{"formula": "Po", "sg": "R-3m", "case": "(11-20) face, 11.9 Å film", "xc": "r²SCAN", "remark": "doubtful", "density of states within about 0.2 eV of the Fermi level [states/eV per atom]": 0.497}
{"formula": "TiV3", "sg": "P4/nmm", "case": "(001) surface, 12.5 Å film", "xc": "PBEsol", "density of states within about 0.2 eV of the Fermi level [states/eV per atom]": 1.612}